formula & space group & method & remark & mean electronic relative permittivity & long-wavelength refractive index (mean over directions) \\
\hline
In₂CdS₂Se₂ & C2, #5 & r2SCAN & - & 5.956 & 2.441 \\
MgBeCd4Se2Te4 & C2 & PBEsol & doubtful & 7.898 & 2.810 \\